First-principles data

* diamond cubic silicon (space group Fd-3m), interstitial Nb atom, charge 0, spin 1/2, about C3v symmetry, nucleus: Nb with 10 Si at 2.45 to 2.81 Å, part of the defect and with the most spin: r²SCAN on HSE06 geometries (remark: transition-metal guests' couplings missed their lab check; sensitive to the k-mesh; much of the isotropic part may be the PAW potential's error; the PAW potential put a test molecule's isotropic part far off; the orbital term is left out, and may be large; in a test radical the isotropic part was over 25% off the all-electron value) isotropic HFCC of niobium-93 -66.6 MHz